Simulation summary

| formula | symmetry | case | method | remark | result |
|---|---|---|---|---|---|
| alpha-Ge | - | substitutional manganese (MnGe), at the measured lattice, charge -1, spin 2, about Cs symmetry, nucleus: Mn with 4 Ge at 2.46 to 2.50 Å, part of the defect and with the most spin | HSE06 | - | net spin on the atom (in its Voronoi cell) 4.479 electrons; net s spin on the atom (in its PAW sphere) 0.042 electrons; net p spin on the atom (in its PAW sphere) 0.049 electrons; net d spin on the atom (in its PAW sphere) 4.081 electrons |
| clean Si(100)-p(2×2) with buckled dimers | - | C atom (bonded to H and 2 C; one of 3 alike) of intact adsorbed aniline, coverage 0.85 per nm² | HSE06 ΔSCF on r2SCAN+rVV10 geometries | not checked against measurements; less sure, as electrons probably drifted into a level that the hole pulls down | core-level C 1s binding-energy shift (relative to C bonded to H and 2 C in gaseous aniline, a mean over 3 such atoms) -0.32 eV |
| CuAu-ordered AlGaAs₂ | P-4m2 | substitutional potassium on the aluminum site (KAl), an ordered alloy | DD-RSH-CAM | - | emission width at 300 K (electron capture at charge -1) 0.30 eV |
| F at the Σ11 (332)[1-10] symmetric tilt grain boundary in fcc Cu | - | substituting for Cu, 3.34 solute atoms per nm² | PBEsol + Landauer transport | the same calculation in r2SCAN missed its lab check on pure metals' clean boundaries; the solute changed the boundary's structure; may not be converged | specific resistance added to the clean boundary's 0.309 fΩ m²; specific resistance 0.491 fΩ m²; mean electron reflection probability 35.5 %; Landauer conductance per area 0.7240 ×10¹⁵ S/m² |
| the aqueous cleavage of the Ga-O bond of GaCl2(H2O)-OGa(OH)2(H2O) (a cluster model of Ga2O3) by water | - | 3 further explicit waters, in pure water, hydrolysis | ωB97M-V/SMD//B3LYP-D4 | this method missed its lab check; includes the metal's uptake of water; the metal may hold too few waters; forms with a further bridge, which can be much lower, were left out | Gibbs energy of the reactant complex relative to the separated reactants (25 °C) -3.4 kJ/mol; Gibbs energy of the transition state relative to the separated reactants (Ga-O breaks, 25 °C) 24.6 kJ/mol; Gibbs energy of the product complex relative to the separated reactants (25 °C) 1.9 kJ/mol |
| a-InGaZnO (In:Ga:Zn = 3:2:1) | - | O atom (bonded to 2 In and 1 Ga; 3.30 Å from the defect) at an O vacancy holding two H (charge 0; as two H on metals; the missing O was bonded to 1 In, 1 Ga and 1 Zn; nearest metals Ga at 1.8 Å, Zn at 1.9 Å, In at 2.2 Å, Ga at 3.2 Å and Ga at 3.5 Å) | r²SCAN | such values missed their lab check; a learned potential made the glass; the sign means little, as η is near 1 | quadrupole coupling C_Q of ¹⁷O -4.18 MHz; field-gradient asymmetry η 0.90 |
| [WO₂(C₃H₂O₄)₂]²⁻ dissolved in water | - | distorted octahedral, singlet, ligand bound by 4 carboxyl O; ligand, in any protonation state: malonate | B3LYP-D4/C-PCM with no outer waters | - | highest harmonic wavenumber 3164 cm-1 |
| pristine (111) facet of Ir | - | ordered monolayer of the phosphonic acid C12H24F3O3P (R-PO(OH)2 → RPO3H* + ½ H2, R = 12,12,12-trifluorododecyl), 3.93 molecules per nm², 1 per cell | r2SCAN+rVV10 on rev-vdW-DF2 geometries | this kind of calculation missed its lab check; such changes were mostly too negative | change in work function on coating -1.05 eV |
| clean a-Al₂O₃ slab | - | Cl atom (bonded to Al of the surface) of reacted SiMe3Cl (split into C3H9Si (on O) and Cl (on Al)), coverage 0.90 per nm² | r2SCAN ΔSCF on r2SCAN+rVV10 geometries | its lab check passed, but had no case like this; one small patch, and a learned potential made the glass; other products may be lower | core-level Cl 2p3/2 binding energy (from the vacuum level of the adsorbate-free surface, calibrated to one measured line) 204.41 eV |
| RhCl(CO)₂* → Rh(CO)₂* + Cl* on Rh(211) already carrying 7.5 × 10¹⁴ CO/cm² | - | 1.07 nm² cell | harmonic transition-state theory on RPBE//rev-vdW-DF2 | may be too fast, as any rise to the separated fragments isn't counted | log10 of the forward rate constant in s⁻¹ (200 °C) 3.9; log10 of the forward rate constant in s⁻¹ (300 °C) 5.5; log10 of the forward rate constant in s⁻¹ (400 °C) 6.6 |
| interstitial O in the SiO₂/Si(110) interface region | - | 4.8 Å into the amorphous SiO2 from interface 1, bonded to 2 Si at charge 0, bonded to 2 Si at charge -2, Fermi level at the VBM of Si, against O2 molecules | HSE06 | one site in one model; the defect moves or rebonds away from this site; its depth differs with its charge; not checked against measurements | formation energy (charge -1) 2.16 eV |
| ZrN | Fm-3m | Cd on N's site | r²SCAN | not checked against measurements | solution energy (against bulk Cd and N2) 9.86 eV |
| bare (110) surface of RuAl | - | ordered monolayer of the sulfonic acid C18H38O3S (R-SO3H → RSO3* + ½ H2, R = octadecyl), 3.99 molecules per nm², 1 per cell | BEEF-vdW on rev-vdW-DF2 geometries | not checked against measurements; r2SCAN+rVV10's magnetism here may be an artefact | reaction energy per molecule (from the uncoated surface and the gas, negative if favourable) -2.30 eV; work function of the uncoated surface 4.91 eV |
| MgZn3Se4 | P-43m | Ta on Zn's site, an ordered alloy | G0W0 from r2SCAN + r2SCAN relaxation energies | spin-orbit coupling matters here, and is left out; less sure for a partly filled d or f shell; an unsure finite-size correction; the host's gap may be too narrow; not converged with the cell's size; not checked against measurements | transition level above valence band (+3/+2) 0.88 eV |
| CO₂* → CO* + O* on Al/Cu-terminated θ-CuAl₂(101) | - | - | optB88-vdW//rev-vdW-DF2 | the same calculation in rev-vdW-DF2 missed its lab check; the surface itself rearranges | activation barrier from the adsorbed reactant 0.64 eV; energy of the transition state relative to the gas-phase reactant -0.19 eV |
| anatase TiO₂ | - | substitutional scandium on the titanium site (ScTi), net spin 1 μB at charge 0 and 0 μB at charge -1 | HISS | the same atoms are lower as another defect; the carrier changes its orbital on the way; the host also self-traps holes; such barriers missed their lab check, and real ones can be far lower | Marcus capture barrier (hole capture at charge -1) 0.01 eV |